Simulation summary

PBEsol predicts that Ge3N4 in I-43d (+1.5% biaxial strain in the (111) plane) has an average volume per atom of 11.5 Å³/atom.

vdW-DF gives FeSb2 in Pnnm (remark: doubtful) a density of states N(E) averaged over approximately EF ± 0.2 eV of 0.753 states/eV per atom.

PBE gives ordered W0.375Mo0.625N in Cm, no. 8 an average volume per atom of 10.2 Å³/atom.

WC predicts that Co3Fe4Pd in Cmmm, no. 65 (at the lattice parameters of Fe4Co3Ni) has a net magnetization of 2.08 μB/atom.

PBEsol gives CuMgN in F-43m, no. 216 an E_f of -0.06 eV/atom.

PBEsol gives AlGaO3 in P21, no. 4 ([100] axis strained uniaxially by -0.75%) a longest O bond length in the first coordination shell of 1.896 Å and an average lateral strain of 0.137 %.

PET-OMat-S (machine-learned potential) gives ordered K0.75Na0.75Li1.5As in Cm, no. 8 an average volume per atom of 27.5 Å³/atom.

r²SCAN gives ordered Hg2Sn0.5Ge0.5Se4 in C2, no. 5 ([010] axis strained uniaxially by +1.2%) a calculated minimum direct energy gap of 0.701 eV.

MACE-MPA-0 (machine-learned potential) predicts that Ga2Ge2LiMg in P3m1, no. 156 has an E_f of -0.15 eV/atom.

PW91 gives an ultrathin sheet of AsI3 a lowest Γ-point phonon frequency excluding acoustic modes (imaginary reported as negative) of 35.82 cm-1.

r²SCAN gives ordered CuCd0.5Zn0.5O2 in P4/mmm, no. 123 a K0 of 178 GPa.

PBEsol predicts that ordered ScVGe0.5Si0.5 in P4mm, no. 99 ([100] axis strained uniaxially by -2%) has a calculated band gap Eg of 0.00 eV.